Simulation summary

* pristine (101) facet of anatase TiO2, Cl atom (bonded to Si, and to Ti of the surface) of intact adsorbed SiMe3Cl, θ = 0.86 nm⁻²: PBEsol ΔSCF on r2SCAN+rVV10 geometries (remark: not checked against measurements; at best metastable, as a reacted form is lower) Cl 2p3/2 binding energy minus that of Cl bonded to Si in gaseous SiMe3Cl -0.23 eV
* hydroxylated α-Al2O3(1-102) (4.1 terminal OH/nm², 4.1 bridging OH/nm²), Cl atom (in Cl3Si; bonded to Si; one of 3 alike) of reacted SiCl4 (split into Cl3Si (on O) and Cl (on Al)), θ = 0.82 nm⁻²: PBEsol ΔSCF on r2SCAN+rVV10 geometries (remark: not checked against measurements; other products may be lower) chemical shift ΔE_b of the chlorine 2p3/2 binding energy relative to chlorine bonded to silicon in SiCl4 vapour -0.76 eV